Simulation summary

Compound  Space group  Method  Heat of formation [eV atom⁻¹]
monoclinic TlMn<sub>4</sub>O<sub>8</sub>  Cm, monoclinic  r²SCAN  -1.92